{"compound": "AgMnTiS₄", "space_group": "Imma", "system": "Pb-for-Ag substitution (Pb_Ag), site fraction 1/4", "method": "DFT (PBEsol)", "average DOS within approximately ±0.4 eV of the Fermi level [states/eV per atom]": 0.484, "cell spin magnetic moment [Bohr magnetons]": 0.013, "maximum spin magnetic moment on a single atom [Bohr magnetons]": 3.416}
{"compound": "MgRu₆As₄", "space_group": "P6̄m2", "method": "TM", "average DOS within approximately ±0.4 eV of the Fermi level [states/eV per atom]": 0.644}
{"compound": "Hf₂W₂C₃Si", "space_group": "P6₃/mmc", "method": "DFT (LDA)", "average DOS within approximately ±0.4 eV of the Fermi level [states/eV per atom]": 0.358}
{"compound": "β-CoAl", "system": "B-for-Al substitution (B_Al), doped with 12.5% boron", "method": "hybrid DFT (HSE06)", "remark": "doubtful: the k-mesh, or the interpolation on it, may be too coarse", "average DOS within approximately ±0.4 eV of the Fermi level [states/eV per atom]": 0.264}
{"compound": "U₃Ga₅", "space_group": "Cmmm", "method": "PBEsol+SOC", "average DOS within approximately ±0.4 eV of the Fermi level [states/eV per atom]": 1.561}
{"compound": "LiReO3", "space_group": "R3c", "system": "neutral Re vacancy, 40-atom cell", "method": "DFT (r2SCAN)", "average DOS within approximately ±0.4 eV of the Fermi level [states/eV per atom]": 0.323}
{"compound": "Co₃Si", "space_group": "P6₃/mmc", "system": "Ga-for-Si substitution (Ga_Si), site fraction 1/6", "method": "r2SCAN-L", "average DOS within approximately ±0.4 eV of the Fermi level [states/eV per atom]": 1.196, "spin polarization near E_F [%]": -63.02, "cell spin magnetic moment [Bohr magnetons]": 20.8, "maximum spin magnetic moment on a single atom [Bohr magnetons]": 1.244}
{"compound": "Ti4SnN2O", "space_group": "P-6m2", "system": "neutral N interstitial, 32-atom cell", "method": "TM", "average DOS within approximately ±0.4 eV of the Fermi level [states/eV per atom]": 0.475}